Calculated properties

Formula; System; Method; r_min(Ba–O), charge state q = -3 [Å]; off-center displacement of Ba (charge state -3) [Å]
ferroelectric TaLiO₃; Ba_Ta defect; DD-RSH-CAM; 2.35; 0.36